Calculations on CHF3 adsorbed on hydroxylated hexagonal La2O3(0001) with 10.0 OH per nm² (0.83 intact molecules per nm²) with r²SCAN+rVV10 (remark: one of several forms of this termination; the surface is metastable, as it has a lower form) yield a shortest interfacial H-La bond, adsorbate H to substrate La of 3.02 Å, a largest Δr(C–F) upon adsorption of 0.012 Å and a largest Δr(C–H) upon adsorption of -0.001 Å.